{"formula": "CuHg₂GaS₄", "sg": "I4̄2m", "xc": "r²SCAN", "bulk modulus [GPa]": 69}
{"formula": "Mg₅NiIn", "sg": "P4/mmm", "xc": "r²SCAN", "bulk modulus [GPa]": 53}
{"formula": "Cu₃RuF₇", "sg": "Cm", "xc": "SevenNet-l3i5 (machine-learned potential)", "bulk modulus [GPa]": 18}
{"formula": "V₂Mn₃Au", "sg": "P6₃/mmc", "xc": "r²SCAN", "bulk modulus [GPa]": 241}
{"formula": "CrNiSn", "sg": "F-43m", "xc": "GGA-PBEsol", "remark": "not the ground state", "bulk modulus [GPa]": 118}
{"formula": "CsInBiH", "sg": "P3m1", "xc": "rev-vdW-DF2", "bulk modulus [GPa]": 19}
{"formula": "CaRhO₆Br", "sg": "P312", "case": "fixed SrRhO₆Br cell", "xc": "GGA-PBEsol", "bulk modulus [GPa]": 73}
{"formula": "Sr₄AuHg₃", "sg": "Pmm2", "xc": "SevenNet-0 (machine-learned potential)", "bulk modulus [GPa]": 29}
{"formula": "uranium antimonide", "sg": "Fm3̄m", "xc": "r²SCAN", "remark": "doubtful", "bulk modulus [GPa]": 56, "experimental value": "bulk modulus = 73 GPa"}
{"formula": "NiAg₄Cu₃", "sg": "C2/m", "xc": "SevenNet-0 (machine-learned potential)", "bulk modulus [GPa]": 106}
{"formula": "BeHgZn₂S₃Se", "sg": "Cm", "xc": "GGA-PBEsol", "bulk modulus [GPa]": 70}
{"formula": "Ag₆TaNbS₈", "sg": "P4̄m2", "xc": "MACE-MPA-0 (machine-learned potential)", "bulk modulus [GPa]": 21}
{"formula": "WRu6Si5", "sg": "Cmmm", "xc": "r²SCAN", "bulk modulus [GPa]": 275}
{"formula": "RuNiPt6", "sg": "I4/mmm", "xc": "MACE-MPA-0 (machine-learned potential)", "bulk modulus [GPa]": 263}
{"formula": "Ga₄Al₃SbAs₆", "sg": "R3m", "xc": "SevenNet-l3i5+D3(BJ) (machine-learned potential)", "bulk modulus [GPa]": 64}
{"formula": "CaIn₂GeCl₆", "sg": "R3", "xc": "PET-OMAD-S (machine-learned potential)", "bulk modulus [GPa]": 23}